According to r2SCAN+SOC, Li substituting for Au in SrAuSi (P-6m2) (1 in 8) has a substitution energy of 1.51 eV. At the r²SCAN level, rhombohedral ScCuOS(11-20) surface (R-3m, No. 166) (t_film = 5.4 Å) shows a surface energy of 0.98 J m⁻². At the r²SCAN level, a neutral Ta-on-Ru antisite defect in tetragonal TaRu2Rh (P4/mmm, No. 123) (32 atoms/cell) shows a mean outward NN displacement Δr around the defect of 0.056 Å and a largest host-atom relaxation distance of 0.179 Å. According to r²SCAN, tetragonal Mg4Pd5Au(110) surface (P4/mmm, No. 123) (t_film = 6.8 Å) has an average DOS within approximately ±0.2 eV of the Fermi level of 0.306 states/eV per atom. According to optB88-vdW, monoclinic La3In2Ga2 (C2/m, No. 12) has a computed band gap of 0.00 eV. At the HSEsol level, monoclinic Ag3Al(001) surface (C2/c, No. 15) (t_film = 9.4 Å) shows an electron work function of 4.62 eV. According to r²SCAN, a Pb-on-Ge substitution in monoclinic Ag2CdGeSe3Te (Cm, No. 8) (substitution level 1/4) has an a-axis length of 8.640 Å, a lattice parameter b of 8.471 Å, a c of 7.511 Å, an average bond length at the dopant site (4 nearest neighbors) of 2.725 Å and a change in average atomic volume of 2.226 %. At the MS1 level, a (0001)-oriented slab of Rh2Pd3 (thickness ≈ 11 Å, indexed as {111} in the underlying cubic cell, Co substituted for the outermost Rh) (remark: doubtful: the cell isn't fully relaxed) shows an average DOS within approximately ±0.2 eV of the Fermi level of 1.185 states/eV per atom, a spin polarization ratio near the Fermi energy of -69.99 % and a highest spin magnetic moment among all atomic sites of 2.185 μB. At the PBEsol level, monoclinic TaMoRuCo2Rh3 (Pm, No. 6) shows an average DOS within approximately ±0.4 eV of the Fermi level of 0.815 states/eV per atom and an enthalpy of mixing ΔH_mix from the Amm2 end members TaMoRuCo5 and TaMoRuRh5 of 31.26 meV/atom. According to SCAN, A15 Nb3Pt (Pm-3n, No. 223) (remark: doubtful: it includes the strain energy of another functional's geometry) has a ΔEf of -0.59 eV atom⁻¹. According to r²SCAN, the (100) surface of ZnIn2GeN4 (I-42m) (11.9 Å film) has an electron work function of 5.79 eV. According to PBEsol, a neutral Sn monovacancy (6-fold site) in monoclinic La2Ag2Sn3 (P2_1/m, No. 11) (28 atoms per supercell, pure elements as reference) has a formation energy E_f of 2.32 eV. According to vdW-DF-C09, KInCl3 (R-3) has a ΔEf of -1.70 eV atom⁻¹. At the r²SCAN level, tetragonal Ti5Pt4Pd(110) surface (P4/mmm, No. 123) (t_film = 3.9 Å) shows an average DOS within approximately ±0.2 eV of the Fermi level of 1.485 states/eV per atom. At the PBEsol level, tetragonal FeNiZn2(110) surface (P4/mmm, No. 123) (t_film = 3.7 Å) shows an electron work function of 4.47 eV. According to HSE06, rhombohedral niobium(III) oxide(10-11) surface (R-3, No. 148) (t_film = 12.5 Å) has an E_vac − E_VBM of 4.89 eV. At the HSE06 level, tetragonal Mg2LaPd2(100) surface (I4/mmm, No. 139) (t_film = 8.2 Å) shows an average DOS within approximately ±0.2 eV of the Fermi level of 0.374 states/eV per atom. According to LDA, orthorhombic Cs4HF2Br (Pmmm, No. 47) has a ΔEf of -2.10 eV atom⁻¹. According to PBEsol, a Cs-on-Ba substitution in cubic BaPt4In (F-43m, No. 216) (substitution level 1/4) has an a-axis length of 7.735 Å, an average bond length at the dopant site (16 nearest neighbors) of 3.249 Å and a change in average atomic volume of 0.407 %. At the r2SCAN+rVV10 level, a 2D slab of beta-H2CoO2 (3-layer slab) shows a cleavage energy Ecl of 0.72 J m⁻². At the r²SCAN level, Ni4Te3SO4 (I4mm) (remark: doubtful: it includes the strain energy of another functional's geometry) shows an enthalpy of mixing ΔH_mix from the P4/nmm end members NiTeO and NiSO of -58.18 meV/atom. According to HSE06, a Fe-on-Mn substitution in cubic TiW2Mn (F-43m, No. 216) (substitution level 1/8) has an average DOS within approximately ±0.4 eV of the Fermi level of 0.628 states/eV per atom. At the HSE12 level, tetragonal Nb5CrMn4(110) surface (P4/mmm, No. 123) (t_film = 6.4 Å) shows an average DOS within approximately ±0.2 eV of the Fermi level of 0.407 states/eV per atom, a spin polarization ratio near the Fermi energy of -19.45 % and a highest spin magnetic moment among all atomic sites of 3.773 μB. At the MS1 level, a neutral Hf monovacancy in tetragonal HfPd2Si2 (I4/mmm, No. 139) (25 atoms per supercell, pure elements as reference) (remark: doubtful: it includes the strain energy of another functional's geometry) shows a formation energy E_f of 2.82 eV.